Task: estimate the GGA-PBEsol result for AlHfNi [P-62m] (uniaxial strain ε = -1.2% along [1-100]) (remark: doubtful).
Answer: energy relative to the unstrained structure 0.884 meV/atom

Task: estimate the GGA-PBEsol result for CNa2O3 [P63/mmc] ((0001)-plane biaxial strain: -1.5%).
Answer: energy relative to the unstrained structure 2.263 meV/atom and average in-plane stress (tensile positive) -2.023 GPa

Q: What does rigid-ion Morse (force field) give for Ruddlesden–Popper O10Sr4Ti3 ([110]–[001] shear strain: +4.5%)?
A: The energy relative to the unstrained structure is 5.943 meV/atom and the τ_shear is 3.346 GPa.

Task: estimate the mBEEF result for Ba6GeO2Si [I-42m] (uniaxial strain ε = -1.5% along [110]).
Answer: energy relative to the unstrained structure 1.718 meV/atom and tension-positive uniaxial stress -0.911 GPa

Q: What does PET-OMat-S (machine-learned potential) give for YNi4Cd [F-43m] (+1% biaxial strain in the (001) plane)?
A: The energy relative to the unstrained structure is 1.750 meV/atom and the average in-plane stress (tensile positive) is 1.907 GPa.

Q: What does GGA-PBEsol give for Al3NiY3Zn2 [P-62m] (uniaxial strain ε = +2% along [0001]) (remark: doubtful)?
A: The energy relative to the unstrained structure is 0.669 meV/atom.

Task: estimate the GGA-PBEsol result for Cs3NbO4 [Imm2] ((001)-plane biaxial strain: -1.5%).
Answer: energy relative to the unstrained structure 1.974 meV/atom and average in-plane stress (tensile positive) -0.724 GPa

Q: What does MACE-MPA-0 (machine-learned potential) give for Ni2Ge [P4/nmm] (+2% biaxial strain in the (001) plane, other dimensions held)?
A: The energy relative to the unstrained structure is 9.516 meV/atom and the average in-plane stress (tensile positive) is 5.756 GPa.